formula & system & theory & remark & result \\
\hline
gaseous RuH2(PF3)4 & name: dihydridotetrakis(trifluorophosphine)ruthenium & ωB97X-D3(BJ) & - & Hirshfeld partial charge on ruthenium -0.03 e; Hirshfeld charge on each H atom -0.07 e; least positive Hirshfeld charge on one trifluorophosphine ligand 0.03 e; most positive Hirshfeld charge on one trifluorophosphine ligand 0.06 e \\
gaseous RuMe(CO) & name: carbonyl(methyl)ruthenium & ωB97X-D3(BJ) & - & Hirshfeld partial charge on ruthenium 0.34 e; methyl ligand Hirshfeld charge q(Me) -0.18 e; net Hirshfeld charge on coordinated CO -0.16 e; Hirshfeld spin population on the Ru atom 1.00; Hirshfeld spin population on the methyl ligand 0.00; carbonyl ligand Hirshfeld spin population 0.00 \\
gaseous Ru(C4H6)⁻ & doublet, anion of: (butadiene)ruthenium & ωB97X-D3(BJ) & - & Hirshfeld partial charge on ruthenium -0.32 e; Hirshfeld charge on the butadiene ligand -0.68 e; Hirshfeld spin population on the Ru atom 0.91; Hirshfeld spin population on the butadiene ligand 0.09 \\
gaseous Ru(Me-amd)(CO)⁺ & triplet, cation of: carbonyl(N,N'-dimethylacetamidinato)ruthenium & ωB97X-D3(BJ) & - & Hirshfeld partial charge on ruthenium 0.61 e; Hirshfeld charge on the N,N'-dimethylacetamidinato ligand 0.33 e; net Hirshfeld charge on coordinated CO 0.06 e; Hirshfeld spin population on the Ru atom 1.64; Hirshfeld spin population on the N,N'-dimethylacetamidinato ligand 0.38; carbonyl ligand Hirshfeld spin population -0.01 \\
gaseous RuCl2(OH)⁻ & quintet, anion of: dichloro(hydroxo)ruthenium & ωB97X-D3(BJ) & - & Hirshfeld partial charge on ruthenium 0.31 e; lowest Hirshfeld (stockholder) charge at any one chlorine centre -0.47 e; maximum Hirshfeld atomic charge q_max(Cl) -0.46 e; total Hirshfeld charge on the hydroxido ligand -0.38 e; Hirshfeld spin population on the Ru atom 3.32; minimum Hirshfeld atomic spin population ρ_s(Cl) 0.21 \\
gaseous RuMe4⁺ & doublet, cation of: tetramethylruthenium & ωB97X-D3(BJ) & - & Hirshfeld partial charge on ruthenium 0.70 e; Hirshfeld charge on each CH3 ligand 0.07 e; Hirshfeld spin population on the Ru atom 0.91; Hirshfeld spin population of each methyl group bound to the central atom 0.02 \\
gaseous RuI⁻ & quintet, anion of: ruthenium monoiodide & ωB97X-D3(BJ) & - & Hirshfeld partial charge on ruthenium -0.47 e; Hirshfeld partial charge on iodine -0.53 e; Hirshfeld spin population on the Ru atom 3.81; Hirshfeld spin population on the I atom 0.19 \\
gaseous Ru(OAc) & name: (acetato)ruthenium & ωB97X-D3(BJ) & - & Hirshfeld partial charge on ruthenium 0.41 e; Hirshfeld charge on the acetato ligand -0.41 e; Hirshfeld spin population on the Ru atom 2.85; Hirshfeld spin population on the acetato ligand 0.15 \\
gaseous RuH2(CO)⁻ & doublet, anion of: carbonyldihydridoruthenium & ωB97X-D3(BJ) & - & Hirshfeld partial charge on ruthenium -0.10 e; lowest Hirshfeld (stockholder) charge at any one hydrogen centre -0.33 e; maximum Hirshfeld atomic charge q_max(H) -0.15 e; net Hirshfeld charge on coordinated CO -0.43 e; Hirshfeld spin population on the Ru atom 1.03; minimum Hirshfeld atomic spin population ρ_s(H) -0.01 \\
gaseous Ru(allyl)(CO)⁺ & singlet, cation of: (allyl)(carbonyl)ruthenium & ωB97X-D3(BJ) & - & Hirshfeld partial charge on ruthenium 0.65 e; Hirshfeld charge on the C3H5 (allyl) ligand 0.26 e; net Hirshfeld charge on coordinated CO 0.09 e \\
gaseous RuS⁺ & sextet, cation of: ruthenium monosulfide & ωB97X-D3(BJ) & a ground state's spin is unsure & Hirshfeld partial charge on ruthenium 0.89 e; Hirshfeld partial charge on sulfur 0.11 e; Hirshfeld spin population on the Ru atom 3.58; Hirshfeld spin population on the S atom 1.42 \\
gaseous Ru(CO)2(PF3) & name: dicarbonyl(trifluorophosphine)ruthenium & ωB97X-D3(BJ) & - & Hirshfeld partial charge on ruthenium 0.16 e; Hirshfeld charge on each CO ligand -0.09 e; Hirshfeld charge on coordinated phosphorus trifluoride 0.02 e \\
gaseous RuCl(CO)3⁻ & singlet, anion of: tricarbonylchlororuthenium & ωB97X-D3(BJ) & - & Hirshfeld partial charge on ruthenium 0.09 e; Hirshfeld partial charge on chlorine -0.46 e; lowest net charge of one carbonyl ligand from Hirshfeld population analysis -0.24 e; most positive Hirshfeld fragment charge of any coordinated CO -0.20 e \\
gaseous Ru(acac)⁺ & triplet, cation of: (acetylacetonato)ruthenium & ωB97X-D3(BJ) & - & Hirshfeld partial charge on ruthenium 0.81 e; net charge on the acac moiety from Hirshfeld population analysis 0.18 e; Hirshfeld spin population on the Ru atom 1.92; Hirshfeld spin population on the acetylacetonato ligand 0.08 \\
gaseous RuOI2⁻ & doublet, anion of: diiodooxoruthenium & ωB97X-D3(BJ) & - & Hirshfeld partial charge on ruthenium 0.16 e; Hirshfeld partial charge on oxygen -0.36 e; Hirshfeld charge on each I atom -0.40 e; Hirshfeld spin population on the Ru atom 0.71; Hirshfeld spin population on the O atom 0.24; Hirshfeld atomic spin population of each I 0.02 \\
gaseous RuCl3Br⁻ & quartet, anion of: bromotrichlororuthenium & ωB97X-D3(BJ) & - & Hirshfeld partial charge on ruthenium 0.36 e; Hirshfeld charge on each Cl atom -0.34 e; Hirshfeld partial charge on bromine -0.34 e; Hirshfeld spin population on the Ru atom 2.45; Hirshfeld atomic spin population of each Cl 0.14; Hirshfeld spin population on the Br atom 0.12 \\
gaseous RuOF4 & name: tetrafluorooxoruthenium & ωB97X-D3(BJ) & - & Hirshfeld partial charge on ruthenium 1.00 e; Hirshfeld partial charge on oxygen -0.11 e; Hirshfeld charge on each F atom -0.22 e \\
gaseous RuH2(PF3)3⁺ & doublet, rearranged, cation of: dihydridotris(trifluorophosphine)ruthenium & ωB97X-D3(BJ) & - & Hirshfeld partial charge on ruthenium 0.18 e; Hirshfeld charge on each H atom 0.06 e; Hirshfeld spin population on the Ru atom 0.96; Hirshfeld atomic spin population of each H 0.00 \\
gaseous Ru(CO)3(PF3)⁻ & doublet, anion of: tricarbonyl(trifluorophosphine)ruthenium & ωB97X-D3(BJ) & - & Hirshfeld partial charge on ruthenium 0.01 e; Hirshfeld charge on each CO ligand -0.24 e; Hirshfeld charge on coordinated phosphorus trifluoride -0.27 e; Hirshfeld spin population on the Ru atom 0.39; lowest Hirshfeld spin population among the carbonyl ligands 0.06; max. Hirshfeld spin population per carbonyl ligand 0.23 \\
gaseous RuH(CO)2⁺ & singlet, cation of: dicarbonylhydridoruthenium & ωB97X-D3(BJ) & - & Hirshfeld partial charge on ruthenium 0.69 e; Hirshfeld partial charge on hydrogen 0.01 e; Hirshfeld charge on each CO ligand 0.15 e \\
gaseous RuF2(OH)⁻ & quintet, anion of: difluoro(hydroxo)ruthenium & ωB97X-D3(BJ) & a ground state's spin is unsure & Hirshfeld partial charge on ruthenium 0.34 e; lowest Hirshfeld (stockholder) charge at any one fluorine centre -0.48 e; maximum Hirshfeld atomic charge q_max(F) -0.45 e; total Hirshfeld charge on the hydroxido ligand -0.40 e; Hirshfeld spin population on the Ru atom 3.43; minimum Hirshfeld atomic spin population ρ_s(F) 0.16 \\
gaseous RuCpEt & name: (cyclopentadienyl)(ethyl)ruthenium & ωB97X-D3(BJ) & - & Hirshfeld partial charge on ruthenium 0.29 e; Hirshfeld charge of the cyclopentadienyl ligand -0.15 e; Hirshfeld partial charge on the ethyl (Et) ligand -0.14 e \\
gaseous Ru(PhEt)(chd)⁺ & doublet, cation of: (1,3-cyclohexadiene)(ethylbenzene)ruthenium & ωB97X-D3(BJ) & - & Hirshfeld partial charge on ruthenium 0.41 e; Hirshfeld charge on the ethylbenzene ligand 0.41 e; Hirshfeld charge on the 1,3-cyclohexadiene ligand 0.19 e; Hirshfeld spin population on the Ru atom 0.64; Hirshfeld spin population on the ethylbenzene ligand 0.11; Hirshfeld spin population on the 1,3-cyclohexadiene ligand 0.25 \\
gaseous Ru(PhEt)⁺ & doublet, cation of: (ethylbenzene)ruthenium & ωB97X-D3(BJ) & - & Hirshfeld partial charge on ruthenium 0.54 e; Hirshfeld charge on the ethylbenzene ligand 0.46 e; Hirshfeld spin population on the Ru atom 0.92; Hirshfeld spin population on the ethylbenzene ligand 0.08 \\